r2SCAN+rVV10 run on clean m-HfO2(-111), surface O atom (bonded to 4 Hf; 2.2 Å below the surface's top heavy atom; one of 6 alike) finished: distance from O to its nearest bonded Hf neighbour = 2.10 Å, O-Hf bond length (max) = 2.33 Å
optB88-vdW//rev-vdW-DF2 run on reaction CO2* → CO* + O* on Mo(110) precovered with 7.1 CO per nm², periodic surface cell of 1.12 square nanometres (remark: the same calculation in rev-vdW-DF2 missed its lab check on clean surfaces' barriers; no saddle, as the path falls straight to the products) finished: energy barrier of the proposed pathway from the adsorbed reactant = 0.06 eV, height of the proposed path's energy maximum above the individually adsorbed products = 1.62 eV
ωB97M-V//ωB97X-D3(BJ) run on the gas-phase dissociation AsH2(OEt)⁻ → AsH(OEt) + H⁻ (remark: not checked against measurements; the ion is at best metastable) finished: D(0 K) = 1.82 eV
DFT (r2SCAN) run on Sn-substituted SiGe (F-43m, 0.926% Sn occupancy on the Si site, 2.2×10²⁰ cm⁻³), ordered alloy, neutral dopants in a periodic supercell, undoped r2SCAN lattice parameters, -43m site symmetry (remark: not checked against measurements) finished: avg. NN bond length at the Sn atom = 2.573 Å, displacement Δr of Sn relative to the host lattice site = 0.00 Å, mean radius R1 of the replaced atom's first coordination shell in the dopant-free host = 2.402 Å
r2SCAN+rVV10 run on α-cristobalite SiO2(101) with 4.9 single silanols per nm², N atom (in C8H19N2OW; bonded to C and W; one of 2 alike) of the adsorbed product of the step O-W(NtBu)2(NMe2)* + H2O → O-W(NtBu)2(OH)* + HNMe2 (earlier: W(NtBu)2(NMe2)2 binds at O-H and loses NMe2 as HNMe2), coverage 0.61 per nm² (remark: the product may have lower forms) finished: N-C bond distance = 1.44 Å, N-W bond distance = 1.75 Å, height above the topmost non-hydrogen atom of the adsorbate-free surface = 2.2 Å
r2SCAN+rVV10//rev-vdW-DF2 run on the reaction Rh(acac)(CO)2* → Rh(acac)(CO)* + CO* on Al/Rh-terminated RhAl(110), acac: acetylacetonate (remark: this method puts whole depositions too far uphill) finished: ΔEr (each adsorbed species calculated separately) = -0.69 eV
r2SCAN+rVV10 run on a free-standing (100) film of 6 cation layers cut from polar orthorhombic (Pca21) Hf0.5Zr0.5O2, polar axis c, Hf and Zr in alternate planes, bare (remark: not checked against measurements; the k-mesh can miss a band edge) finished: E_vac − E_CBM(bulk) at the positive polar face = 3.30 eV, bulk-based EA of the negatively polarized surface = 3.50 eV
DFT (r2SCAN) run on amorphous In-Ga mixed oxide with a molar In-to-Ga ratio of 1:1, Ga atom (bonded to 4 O; 3.57 Å from the defect) at an O vacancy (charge 0; the missing O was bonded to 2 In and 1 Ga; nearest metals In at 1.6 Å, In at 1.8 Å, Ga at 2.2 Å, Ga at 3.6 Å and Ga at 3.7 Å) (remark: such values missed their lab check; a learned potential made the glass) finished: C_Q (e²qQ/h) of ⁷¹Ga = 8.0 MHz, electric field gradient asymmetry parameter = 0.51
RPBE//r2SCAN+rVV10 run on bulk Cu (space group Fm-3m), etch reaction Cu(s) + 2 HCl(g) + 2 PMe3(g) → CuCl2(PMe3)2(g) + H2(g) (remark: only r2SCAN+rVV10 has a lab check's verdict) finished: overall reaction energy per atom removed = -0.90 eV
LAK on r2SCAN geometries run on a-InGaZnO4 at a low density of 5.24 g/cm³, O atom (bonded to 2 Ga and 1 Zn; to 3 Ga and 1 Zn without the defect; 2.76 Å from the defect) at interstitial H (charge -1; as H on metal; nearest metals Ga at 1.6 Å, In at 2.7 Å, Ga at 2.7 Å, Ga at 2.9 Å and Zn at 2.9 Å) (remark: such values missed their lab check; a learned potential made the glass; usually not the lowest form at this charge; the sign means little, as η is near 1) finished: nuclear quadrupole coupling constant C_Q of ¹⁷O = -3.28 MHz
r2SCAN ΔSCF on r2SCAN+rVV10 geometries run on bare Ru(0001) slab, Cl atom (bonded to 3 Ru of the surface) of reacted SiCl2 (split into ClSi (on Ru) and Cl (on Ru)), adsorbed at a surface density of 0.99 × 10¹⁴ per cm² (remark: its lab check passed, but had no case like this; other products may be lower) finished: BE(Cl 2p3/2) relative to the Fermi edge with single-line experimental calibration = 198.79 eV
DFT (r2SCAN) run on N on O's site in amorphous In-Ga-Zn oxide (In:Ga:Zn = 5:1:3), charge +1, as N bonded to an O, with O bonded to Zn at 1.90 Å, and N bonded to In at 2.14 Å, In at 2.16 Å, In at 2.26 Å (remark: a learned potential made the glass) finished: d(O–N) = 1.500 Å, highest harmonic vibrational frequency of the defect atoms (host fixed) = 781 cm⁻¹, atoms-in-molecules (AIM) charge on that oxygen atom = -0.82 e, atoms-in-molecules (AIM) charge on that nitrogen atom = -0.90 e
DFT (r2SCAN) run on GaN (wurtzite), Sr content 8.33% and Si content 8.33% of cation sites, stress-free, Ga40Sr4Si4N48 SQS supercell, one configuration (remark: not checked against measurements) finished: a-axis lattice parameter = 3.224 Å, lattice parameter c = 5.256 Å
optB86b-vdW on r2SCAN geometries run on dititanium nitride (space group P4_2/mnm, No. 136), silicon impurity atoms dissolved, chemical potentials bounded by the elemental phases or spontaneous vacancy formation, competing compounds not considered (remark: not checked against measurements; a lower, disordered structure isn't counted; this route is in doubt) finished: activation energy for interstitial diffusion at equilibrium under Ti-rich conditions, referenced to the most stable site = 1.86 eV, activation energy for interstitial diffusion at equilibrium under N-rich conditions, referenced to the most stable site = 2.16 eV
B2GP-PLYP-D3(BJ)//ωB97X-D3(BJ) run on the gas-phase dissociative ionization e⁻ + HfF(OH)3 → Hf(OH)3⁺ + F + 2 e⁻ (remark: not checked against measurements) finished: thermodynamic threshold (T = 0 K) = 13.34 eV
r2SCAN-D4/SMD//B3LYP-D4 with 12 explicit outer waters run on the aqueous equilibrium [Zr(OH)4(H2O)2] + C2H4O2 ⇌ [Zr(C2H3O2)(OH)3(H2O)2] + H2O, ligand, in any protonation state: acetate (remark: not checked against measurements, and ωB97M-V/SMD's mean absolute error on binding constants is 1.8 log units) finished: log K value for the reaction at 25 °C = 3.7
HSE06 on r2SCAN+rVV10 geometries run on non-polar orthorhombic (Pbcn) HfO2 with uncompensated vacancies on 1.56% of the O sites, stress-free, Hf32O63 cell (remark: not checked against measurements) finished: highest occupied state relative to that of the ferroelectric Pca2_1 phase (anion alignment) = 0.07 eV, ΔEC relative to the polar Pca21 phase (aligned at the anions) = 0.17 eV
DD-RSH-CAM run on dysprosium oxide (space group Ia-3, No. 206), B dopant on a Dy site, at the 8a Wyckoff position with 6 O nearest neighbours, average distance 2.28 Å finished: emission bandwidth at 300 K for electron capture by a center of charge +1 = 0.69 eV
DFT (PBEsol) run on tungsten (space group Im-3m, No. 229), N atoms dispersed at random in the lattice interstices, c = 6.0/100 per lattice site finished: ρ_calc = 19.2 g/cm3, volumetric strain with respect to the ideal crystal with an equal number of sites (error bar of at least 0.5 percentage points) = 2.9 %
r2SCAN-D4//ωB97X-D3(BJ) run on gas-phase dissociative electron attachment e⁻ + ZnEt(OSiMe3) → ZnEt + OSiMe3⁻ (remark: not checked against measurements) finished: thermodynamic threshold (T = 0 K) = 1.59 eV
harmonic transition-state theory on r2SCAN+rVV10//rev-vdW-DF2 run on the reaction AlH2Cl* → AlHCl* + H* on Al-terminated Al3Ti(110) (remark: the same calculation in rev-vdW-DF2 missed its lab check on barriers) finished: log₁₀ of the forward rate constant kf (s⁻¹) at 200 °C = 9.4, log₁₀ of the forward rate constant kf (s⁻¹) at 300 °C = 10.1, log₁₀ of the forward rate constant kf (s⁻¹) at 400 °C = 10.6, base-10 logarithm of the per-site reverse rate constant in s⁻¹ at 300 °C and unit coverages = 10.3, common logarithm of the reaction probability per molecule striking the surface from the gas at 300 °C = 0.0
CCSD(T)//ωB97X-D3(BJ) run on gaseous CCl2I2, name: dichlorodiiodomethane finished: IE_v = 9.37 eV
hybrid DFT (HSE06) run on C (space group Fd-3m), Zn on C's site, in its lowest form at each charge finished: change in charged-state formation energy at EF = VBM, q = -1, hydrostatic ΔV/V = -1.5% = 452 meV, change in charged-state formation energy at EF = VBM, q = -1, hydrostatic ΔV/V = +1.5% = -443 meV, formation energy relative to the unstrained crystal at -2% biaxial strain in the (001) plane, most stable orientation, defect charge -1, Fermi energy at the valence band edge = 810 meV, formation energy relative to the unstrained crystal at +2% biaxial strain in the (001) plane, most stable orientation, defect charge -1, Fermi energy at the valence band edge = -1446 meV, E_form(ε = -1%) − E_form(ε = 0), uniaxial σ ∥ [110], q = -1, EF = EV, lowest-energy orientation = 130 meV, E_form(ε = +1%) − E_form(ε = 0), uniaxial σ ∥ [110], q = -1, EF = EV, lowest-energy orientation = -363 meV
optB88-vdW on rev-vdW-DF2 geometries run on bare α-Al2O3(0001), ordered monolayer of the thiol C12H23F3S (R-SH → RS* + H*, R = 12,12,12-trifluorododecyl, H* on a surface anion), 2.56 molecules per nm², 1 per cell (remark: not checked against measurements) finished: grafting energy per molecule from the vapour onto the ungrafted surface (favourable when negative) = -2.83 eV